Calculated properties

[DFT (r2SCAN)] H grain-boundary diffusion in fcc Au along the Σ5 (210)[001] symmetric tilt boundary (remark: this method missed its lab check): segregation energy relative to the most stable site in bulk Au (negative = favourable) = -0.38 eV